Simulation summary

formula & system & functional & remark & segregation energy from a substitutional site in bulk Ru (negative if bound) (most stable site) [eV] \\
\hline
Y at the (10-11)[1-210] symmetric tilt grain boundary of hcp Ru & solute coverage of one atom per 0.66 nm² & r²SCAN & this method missed its lab check & -0.77 \\